formula & method & remark & highest occupied level relative to the bulk valence band maximum [eV] & lowest empty level relative to the bulk conduction band minimum [eV] \\
\hline
Σ13 (510)[001] symmetric tilt grain boundary in rock-salt MgO & GGA-PBEsol & from thin grains and few k-points, so it can be tenths of an eV off & 0.01 & -1.09 \\